First-principles data

crystal, space group, system, theory, remark, result, experiment
rutile-type CaBr2, -, "(001) surface, d_slab = 4.4 Å", PBEsol, -, ionization energy 7.16 eV, -
h-MnScO3, -, "Y atom occupying a Sc lattice site (site 1 of 2), substitution level 1/6", PBEsol, -, density of states within about 0.4 eV of the Fermi level 0.134 states/eV per atom; spin polarisation near the Fermi level 2.09 %; net spin moment of the cell 23.1 μB; largest spin moment on one atom 3.489 μB, -
NbHf2CN2, "P3m1, trigonal", "neutral C vacancy, 24 atoms per supercell", PBEsol, -, density of states within about 0.4 eV of the Fermi level 0.325 states/eV per atom, -
delafossite CoPdO2, "R-3m, rhombohedral", "(11-20) surface, d_slab = 7.2 Å", LDA, -, density of states within about 0.2 eV of the Fermi level 0.638 states/eV per atom, -
Al4Sb2AsP, P-42m, -, PBEsol, doubtful, static dielectric constant 12.7, -
ferroelectric NbLiO3, -, "(11-20) surface, d_slab = 10.3 Å", HSE06@PBE, -, electron affinity 3.09 eV, NbLiO3 (R3c): electron affinity = 1.5 eV
NaCl-type InTe, -, "(001) surface, d_slab = 12.3 Å", PBE, -, density of states within about 0.2 eV of the Fermi level 0.404 states/eV per atom, -
SnHfS4, "P-3m1, trigonal", "Se atom occupying a S lattice site (next to 3 Hf), substitution level 1/16", LDA, -, computed widest gap near the Fermi level 0.642 eV; computed gap between filled and empty levels 0.642 eV, -
Cd2SeSO8, "Pm, monoclinic", "neutral Cd vacancy (site 2 of 2), 24 atoms per supercell", WC, -, computed widest gap near the Fermi level 2.342 eV; computed gap between filled and empty levels 0.000 eV, -
ZnGaInO4, "R3m, rhombohedral", "Si atom occupying a Ga lattice site, Si doping level: 14.3%", PBE, -, lattice constant a 3.363 Å; lattice constant c 26.04 Å; mean distance from the doped site to its 5 nearest neighbours 1.777 Å; change in volume per atom -0.268 %, -
ordered MoS1.5Se0.5, "Pm, monoclinic", "freestanding sheet, 1 monolayer", LDA, doubtful, ionization energy 6.24 eV, -
Ga3PAsSb, "Imm2, orthorhombic", -, PBE, -, lowest optical phonon at the zone centre (negative if imaginary) 54.27 cm⁻¹, -
thortveitite-type In2Si2O7, -, "(110) surface, d_slab = 5.2 Å", HSE06@PBE, -, computed smallest direct gap 3.983 eV, -
SbInSeTe2, -, "neutral Te-on-Se antisite in a sheet, 35-atom supercell, referenced to the pure elements", r²SCAN, doubtful: it includes the strain energy of another functional's geometry, formation energy 0.45 eV, -
ordered Ga0.5Al0.5Te, "P3m1, trigonal", "freestanding sheet, 1 monolayer", PBE+D3(BJ), -, computed band gap 1.88 eV, -
Re2YSiC, "Cmcm, orthorhombic", -, revTPSS, -, computed band gap 0.00 eV, -
NaCl-type CsF, -, -, PBEsol, -, lattice constant a 5.961 Å; density 4.763 g/cm³; mean distance to the nearest neighbour 2.981 Å; shortest distance between two atoms 2.981 Å, "a = 6 Å (rock-salt), density = 4.64 g/cm³ (single crystal)"
GeBi2Te4, -, "sheet, under +1% of biaxial strain in its plane", PW91, -, computed widest gap near the Fermi level 0.966 eV; computed gap between filled and empty levels 0.966 eV, -
Sn2La, "Cmmm, orthorhombic", -, revPBE, -, computed band gap 0.00 eV, -
ZrBaGe2, "Pmn21, orthorhombic", "(100) surface, d_slab = 3.9 Å", PBEsol, -, ionization energy 2.26 eV, -
ordered Ga0.5Al0.5P, "P3m1, trigonal", "(11-20) surface, d_slab = 9.6 Å", PBEsol, -, electron affinity 4.06 eV, -
ordered In0.5Al0.5N, "I-42d, tetragonal", "neutral Al vacancy, 32 atoms per supercell", mBJ, -, computed widest gap near the Fermi level 1.060 eV; computed gap between filled and empty levels 0.274 eV, "In0.5Al0.5N (alloy, wurtzite, P63mc): optical gap = 2.56 eV (film, sputtered on sapphire, degenerate n-type 10^20-10^21 cm-3, Burstein-Moss shifted)"
Hf3S5Te, "Cm, monoclinic", -, LDA, doubtful, density of states within about 0.2 eV of the Fermi level 0.118 states/eV per atom, -
GeSi3O8, Cmmm, "neutral Si vacancy (site 2 of 2), 24-atom cell, from the pure elements", r²SCAN, doubtful: it includes the strain energy of another functional's geometry, formation energy 15.05 eV, -
ordered SnS0.25Se1.75, "Pm, monoclinic", "freestanding sheet, 1 monolayer", PET-OMAD-S+D3(BJ) (machine-learned potential), -, cleavage energy 0.57 J/m2, -
L12-ordered PtFe3, -, "(111) surface, d_slab = 8.6 Å", LDA (VWN), -, net magnetic moment 2.16 μB/atom, -
ordered CdSe0.75Te0.25, "P3m1, trigonal", "neutral Te vacancy, 32 atoms per supercell", PBE, -, mean outward shift of the defect site's first shell of neighbours -0.267 Å; largest shift of a host atom 0.711 Å, -
Mg2SSe, P3m1, "(11-20) surface, 8.3 Å film", PW91, -, computed smallest direct gap 3.096 eV, -
HfIr3, Pm-3m, -, LDA, -, density of states within about 0.4 eV of the Fermi level 0.710 states/eV per atom, -
FeCdO2, "I4122, tetragonal", -, r²SCAN, doubtful, formation energy -1.15 eV/atom, -
WNbGeSi3, "Pm, monoclinic", -, PBE, -, density of states within about 0.4 eV of the Fermi level 0.267 states/eV per atom, -
ordered LiMg0.5Zn0.5Ag2, "R-3m, rhombohedral", "(10-10) surface, d_slab = 3.9 Å", PBE, -, computed band gap 0.00 eV, -